[MS2] PdSe2 (Pa-3), Mn substituting for Pd, 1 in 8: electronic density of states near the Fermi level (within about 0.4 eV) = 0.579 states/eV per atom
[PBEsol] TiMo3N4 (P63/mmc): electronic density of states near the Fermi level (within about 0.4 eV) = 0.440 states/eV per atom